Calculated properties

clean RuAl(110) slab, Br atom (bonded to 2 Ru of the surface) of adsorbed atomic Br, 1.00 nm⁻² coverage by r2SCAN+rVV10 -> interatomic distance of the Br-Ru bond (adsorbate to substrate) 2.55 Å, vertical position with respect to the top non-H surface atom prior to adsorption 2.2 Å